{"formula": "AuAl", "sg": "Pm-3m, no. 221", "xc": "EAM (force field)", "volume [Å³/atom]": 17.6}